Compound	Space group	System	Functional	Remark	Formation enthalpy [eV]
PtS3SeTi	Cm	neutral Ti vacancy, 36-atom cell, μi = μi(pure element)	r²SCAN+D3(BJ)	-	6.37
CuLi2O4Rh	P2/m	neutral Rh vacancy, 32-atom cell, μi = μi(pure element)	GGA-PBEsol	doubtful: the cell isn't fully relaxed	2.90
Al3GePd3Pt	R3	neutral Pt vacancy, 32-atom cell, μi = μi(pure element)	MACE-MPA-0 (machine-learned potential)	-	2.37
ScRhGaAl4	P4/mmm	neutral Ga interstitial, 28-atom cell, from the pure elements	GGA-PBEsol	doubtful: a label or description may not fit the structure that was computed	1.65
CoMg	Fd-3m	neutral Co vacancy (site 1 of 2), 24-atom cell, Co-rich growth conditions	LDA	doubtful: it includes the strain energy of another functional's geometry	2.30
InZr7	Fm-3m	neutral In vacancy, 32-atom cell, In-rich growth conditions	HSE	doubtful: it includes the strain energy of another functional's geometry	3.80
S4Sn3Te4Ti	Cm	neutral S vacancy (site 3 of 3), 24-atom cell, μi = μi(pure element)	r²SCAN	doubtful: the cell, or its vacuum, may be too small for this result	0.60
Lu6O12Ru	R-3	neutral F interstitial defect, 38-atom cell, μi = μi(pure element)	GGA-PBEsol	doubtful: a reported test of magnetic order or of stability may not show what is said of it	-1.15
AuNi5Sn2	Ama2	neutral Au vacancy, 48-atom cell, μi = μi(pure element)	r²SCAN	-	0.09
B4HfIr3	P63/m	neutral Hf-on-Ir antisite defect, 32-atom cell, μi = μi(pure element)	rev-vdW-DF2	doubtful: it includes the strain energy of another functional's geometry	0.12
GaLa3MnSe7	P63	neutral He interstitial defect, 24-atom cell, μi = μi(pure element)	GGA-PBEsol	not the ground state	0.78
Ir3La8SeTe4	R-3m	neutral Ir vacancy, 32-atom cell, μi = μi(pure element)	rev-vdW-DF2	doubtful: it includes the strain energy of another functional's geometry	1.67
Pt2B	Fddd	neutral H interstitial, 24-atom cell, B-rich	PET-OMat-S (machine-learned potential)	-	0.63
NiSi2	Fm-3m	neutral Ni vacancy, 24-atom cell, Si-rich growth conditions	LDA	doubtful: it includes the strain energy of another functional's geometry	1.21
Br4FeLi2	Cmmm	neutral Br vacancy (4-fold site), 28-atom cell, μi = μi(pure element)	r²SCAN+rVV10	doubtful: the run may have ended in a false, metastable or unconverged electronic or spin state	3.40
Ba2Co4La2O11	Pmmm	neutral O vacancy (site 4 of 6), 38-atom cell, μi = μi(pure element)	r²SCAN	doubtful	2.48